DFT results

## interstitial O near the a-HfO2/a-In2O3 interface, distance to interface 2 = 5.0 Å, in a-In2O3, local coordination 2 In + 1 O at q = +2, 3 In at q = -2
r²SCAN results
remark: one site in one model; a metastable level in HSE06; the glass itself may hold the carrier; includes a wider rearrangement of the stack; not converged with the cell's size; the same calculation in HSE06 missed its lab check
transition level above valence band of amorphous In2O3 (-1/-2): 0.93 eV